Calculated properties

When Ni$_{2}$Cu$_{2}$Al$_{3}$ (I4mm) (under biaxial strain of -1.2% in the (001) plane) is calculated with DFT-HSE06, the calculated band gap is 0.00 eV.
When C$_{2}$Br$_{3}$N (Cmc2$_{1}$) (at 3 gigapascals) is calculated with rVV10, the calculated band gap is 1.85 eV.